Simulation summary

Within GGA-PBEsol, Zr3Si3N8 (P-6, no. 174) is found to have an effective mass of electrons of 0.46 m_e.

Hf3SSe5 (R3, no. 146) (+1% biaxial strain in the (0001) plane) was studied in SCAN, where its effective mass of electrons equals 0.54 m_e.

Within SCAN, Al3AsSb2 (I-4m2, no. 119) is found to have an effective mass of electrons of 0.17 m_e.

Within r²SCAN, ScCuF4 (R-3m, no. 166) is found to have an effective mass of electrons of 0.60 m_e.